First-principles data

Calculations on Al(CH₃)₃I* + TiI₃* -> Al(CH₃)₂I* + Ti(CH₃)I₃* on γ-TiAl(110) with Al termination with RPBE//rev-vdW-DF2 (remark: the saddle is only one stage's, and another may be higher; a lower minimum lies just before the saddle; DFT didn't follow the whole path; a reactant or product has no intact minimum) yield a transition-state energy relative to the separately adsorbed reactants of 0.44 eV.
With r2SCAN, we obtain for an O atom (bonded to 2 In and 1 Zn; 4.00 Å from the defect) at interstitial H (charge -1; as a hydroxyl; nearest metals Zn at 2.5 Å, In at 2.7 Å, In at 2.7 Å, Ga at 2.9 Å and Ga at 3.6 Å) in low-density amorphous InGaZnO₄ (4.75 g/cm³) (remark: such values missed their lab check; a learned potential made the glass; it may ionize in a larger cell; metals trap two of the electrons, and in HSE06 such forms are almost never as stable as charge +1) a ¹⁷O quadrupolar coupling constant C_Q of 4.19 MHz and a η (EFG) of 0.78.
Calculations on the reaction cyclo[CCCHCHCH]* → CCHCHCHC* on Al/Rh-terminated RhAl(110) with RPBE//rev-vdW-DF2 yield an Ea from the adsorbed reactant of 0.93 eV.
Calculations on HfI4 adsorbed on a full inhibitor layer of aniline (bound by aniline → C6H6N* + ½ H2; 1.9 per nm²) on clean (0001) facet of Ru (1.57 nm² cell, gas at 10 Pa) with transition-state theory on optB88-vdW//r2SCAN+rVV10 (remark: not checked against measurements; with estimated vibrations) yield a log10 θ_mol,eq (fractional, non-reactive) at 250 °C of 0.0.
With r2SCAN, we obtain for erbium-doped ZrO₂, monoclinic P21/c polymorph, 6.25% cation-site substitution, 1.56% of O sites vacant as compensation (clamped to the polar phase's (001) plane at -2% biaxial strain, in its own lowest orientation, one quasi-random Zr30Er2O63 cell) (remark: not checked against measurements) an average clamped static dielectric constant of 18.7, an out-of-plane static dielectric constant (constant strain, long axis parallel to the film normal, twofold axis perpendicular to it) of 16.2, an average high-frequency dielectric constant ε∞ of 4.79, a smallest principal static relative permittivity, strain-clamped of 16.0, an intermediate principal static dielectric constant (strain-clamped) of 19.6 and a largest principal static dielectric constant at fixed strain of 20.4.
Calculations on Ag solute at the Σ5(210)[001] STGB in fcc Rh (one solute atom per 0.81 nm²) with r2SCAN (remark: only its sign was checked against measurements; the host has moments that may be an artifact) yield a free-surface minus interface segregation energy per solute atom (Rice-Wang, negative = embrittling), with the most stable site on either fracture surface of -0.88 eV and a ΔW_sep (solute at its lowest-energy fracture-surface site) of -0.17 J m-2.
With r2SCAN+rVV10, we obtain for a free-standing (001) film of 6 cation layers cut from polar orthorhombic (Pca21) Hf0.5Zr0.5O2 (polar axis c, Hf and Zr in alternate planes, 1×2 cell, with 3 × (F⁻ added on the positive face and O replaced by F on the negative face) per 53 Å² cell) (remark: not checked against measurements; it may have no barrier to the lower form; only metastable) a d_1,2 (cation layers numbered from the P+ surface) of 2.525 Å, a d_2,3 (cation layers numbered from the P+ surface) of 2.532 Å, a d_3,4 (cation layers numbered from the P+ surface) of 2.538 Å, a d_4,5 (cation layers numbered from the P+ surface) of 2.542 Å and a d_5,6 (cation layers numbered from the P+ surface) of 2.542 Å.
With transition-state theory on optB88-vdW//r2SCAN+rVV10, we obtain for the reaction [C4H9S]* + MoCp2H2 → H* + [C4H9S]MoH(C5H5)2* (MoCp2H2 = bis(cyclopentadienyl)dihydridomolybdenum) at a full inhibitor layer of butanethiol (bound by BuSH → C4H9S* + ½ H2; 5.9 per nm²), less one molecule per cell, on bare Mo(110) (1.54 nm² cell, gas at 10 Pa) (remark: not checked against measurements; from a constrained structure, not a true saddle; the product can fall back, so it assumes a further step that takes 1 s; the top may be a constrained point on the way into the layer; with estimated vibrations) a log10(r_net / s⁻¹) per site at 150 °C, competing reactions neglected of -9.9, a log10(r_net / s⁻¹) per site at 250 °C, competing reactions neglected of -10.8 and a log10(r_net / s⁻¹) per site at 350 °C, competing reactions neglected of -11.3.
Calculations on the I2 basal stacking fault on (0001) in an hcp Ru₀.₈₃₃W₀.₁₆₇ random solid solution (without segregation) with PBEsol on r2SCAN geometries (remark: the same calculation in r2SCAN missed its lab check) yield a SFE of 508 mJ/m².
With r2SCAN, we obtain for a Zn atom (bonded to 4 O; 2.62 Å from the defect) at interstitial H (charge -1; as a hydroxyl; nearest metals In at 2.4 Å, In at 2.6 Å, Zn at 2.6 Å, In at 2.6 Å and In at 3.3 Å) in amorphous In-Ga-Zn oxide (In:Ga:Zn = 2:1:1) (remark: not checked against measurements; a learned potential made the glass; it may ionize in a larger cell; metals trap two of the electrons, and in HSE06 such forms are almost never as stable as charge +1; without the cell's charged background, about 0.2 eV higher per unit of positive charge; with the core hole its sign may differ) a ΔEB(Zn 1s, initial state) with respect to the pristine-film Zn average of -0.08 eV and a Zn 1s binding energy shift without final-state effects, relative to the same atom in the absence of the defect of -0.08 eV.
Calculations on a C–Sr defect pair (C_O–Sr_Hf) in monoclinic HfO₂ (charge +2, at a 3-fold site of O, C1 symmetry, local vibrational mode: the 3rd highest of 3, mostly of atoms other than the defect's C) with RPBE at r2SCAN's lattice (remark: its lab check passed, but had no case like this; may lie within the host's longitudinal optical band) yield a harmonic wavenumber of 833 cm-1.
Calculations on the aqueous cleavage of the Si-O bond of SiF3-OSO2OH (a cluster model of SiO2 in sulfuric acid) by HF2⁻ (3 further explicit waters, etchant at 1 mol/L, associative path) with r2SCAN-D4/SMD//B3LYP-D4 (remark: this method missed its lab check; no saddle was found, so a constrained structure stands in for it) yield a relative Gibbs energy of TS1 (Si-F formation, 25 °C, separated reactants taken as zero) of -69.8 kJ/mol.
Calculations on the dissociation of adsorbed MoO₂Cl₂ into adsorbed MoOCl₂ and O on Mo/Si-terminated tetragonal MoSi₂(110) with harmonic transition-state theory on RPBE//rev-vdW-DF2 (remark: it probably has a faster way to split) yield a base-10 logarithm of the forward reaction rate constant in s⁻¹ at 200 °C of 9.0, a base-10 logarithm of the forward reaction rate constant in s⁻¹ at 300 °C of 9.7, a base-10 logarithm of the forward reaction rate constant in s⁻¹ at 400 °C of 10.2, a log10 of the reverse rate constant in s⁻¹ at 300 °C, per site at unit coverages of 8.9 and a log10 of the reactive sticking coefficient at 300 °C of 0.0.
Calculations on a free-standing 1.33 nm thick (111) film of Ir (space group Fm-3m) (6 atomic layers, 300 K, current along [10-1]) with PBEsol + non-self-consistent spin-orbit coupling on rescaled r2SCAN geometries (remark: not checked against measurements) yield a width-normalized ballistic conductance at ΔEF = -0.2 eV of 29.3 G₀/nm, a width-normalized ballistic conductance at ΔEF = -0.1 eV of 29.5 G₀/nm, a width-normalized ballistic conductance at ΔEF = +0.1 eV of 28.6 G₀/nm and a width-normalized ballistic conductance at ΔEF = +0.2 eV of 28.1 G₀/nm.
With rev-vdW-DF2, we obtain for an adlayer of NO on Si-terminated TaSi2(10-12) (1.53 nm² cell) (remark: not checked against measurements; the surface itself rearranges; at best metastable in rev-vdW-DF2; lies above a mixture of thinner and denser layers in rev-vdW-DF2) a coverage-averaged adsorption energy at 8.5/nm², per adsorbate, negative when stable of -1.97 eV.
With HSE06 ΔSCF on r2SCAN+rVV10 geometries, we obtain for an N atom (in C9H24HfN3O3; bonded to 2 C and Hf; one of 3 alike) of the adsorbed product of the step O-Hf(NEtMe)3* + O3 → O-Hf(NEtMe)2(NMeCHMe-OOOH)* (earlier: Hf(NEtMe)4 binds at O-H and loses NEtMe as HNEtMe) on (101) face of alpha-cristobalite SiO₂ carrying 4.9 hydroxyls per square nanometre as single silanols (coverage 0.61 per nm²) (remark: not checked against measurements; the product may have lower forms) a N 1s core-electron binding energy (CEBE) relative to that of N with 2 C and one Hf as bonded neighbors in the free TEMAH molecule of 0.11 eV.
Calculations on NO on HfN(100) with mixed Hf/N termination (1.03 nm² cell) with harmonic free energies on RPBE//rev-vdW-DF2 (remark: not checked against measurements; rough, and ignores reactions; a lower bound, as no denser layer was counted) yield a coverage in equilibrium with 10 Pa of NO at 200 °C of 5.8 per nm² and a coverage in equilibrium with 10 Pa of NO at 300 °C of 5.8 per nm².
With CCSD(T)//ωB97X-D3(BJ), we obtain for the gas-phase dissociative electron attachment e⁻ + SiH2MeCl → SiH2Me⁻ + Cl (remark: not checked against measurements) a minimum energy thermochemically required for the reaction at 0 K of 3.65 eV.
Calculations on H₂O₂-mediated oxidation of the SiGe model compound Si(GeH₃)(OH)₂–H at the Si–H bond in water (3 further explicit waters, etchant at 1 mol/L, multistep oxidation) with ωB97M-V/SMD//B3LYP-D4 (remark: this method missed its lab check) yield a Gibbs energy of activation at 25 °C taken as the largest increase from the reactants or any preceding minimum of 124.2 kJ/mol, a log10 of the Eyring rate constant per bond (s⁻¹) at 25 °C and 1 M etchant of -9.0 and an Eyring log(k2/M⁻¹ s⁻¹) per bond at 25 °C and infinite dilution of -9.0.
Calculations on NO on Cu(111) with optB88-vdW//rev-vdW-DF2 (remark: the same calculation in rev-vdW-DF2 missed its lab check on binding energies) yield an adsorption Gibbs free energy ΔG_ads(T, p) at T = 200 °C and p = 10 Pa, harmonic approximation of -0.02 eV, an adsorption Gibbs free energy ΔG_ads(T, p) at T = 300 °C and p = 10 Pa, harmonic approximation of 0.22 eV and an adsorption Gibbs free energy ΔG_ads(T, p) at T = 400 °C and p = 10 Pa, harmonic approximation of 0.46 eV.
Calculations on interstitial H in h-BN (space group P63/mmc) (at the measured lattice, charge +1, C3v symmetry, local vibrational mode: the only one, mainly a stretch of N-H) with r2SCAN yield a Δω_harm (H→D at the defect) of -862.0 cm-1, a harmonic isotopic frequency ratio ω_H/ωD (D substituted for the H atom of the defect) of 1.373 and a Δω_harm (¹⁴N → ¹⁵N at an N site 1.04 Å from the defect H) of -6.1 cm-1.
Calculations on the process CuBr₂(g) + e⁻ → CuBr(g) + Br⁺(g) + 2e⁻ with CCSD(T)//ωB97X-D3(BJ) (remark: not checked against measurements) yield a minimum energy thermochemically required for the reaction at 0 K of 13.66 eV.
With DD-PBE0 on HSE06 geometries, we obtain for a Te substitutional in c-Si (charge +1, spin 1/2, about Td symmetry, nucleus: Si with 4 Si at 2.35 to 2.36 Å, 3.87 Å from the atom with the most spin, mean of 12 alike) (remark: probably depends on the cell's size; sensitive to the k-mesh; the isotropic part lacks core polarization) an isotropic HFCC of ²⁹Si of -1.91 MHz and a b(²⁹Si) (A∥ = a + 2b) of -0.56 MHz.
Calculations on polar orthorhombic (Pca21) ZrO2 ((011) film at -3% biaxial strain, single domain, axis 1 the long one and 3 along the polarization as counted from fluorite) with r2SCAN (remark: not checked against measurements) yield a C44 of 82 GPa, a C55 of 97 GPa and a C66 of 138 GPa.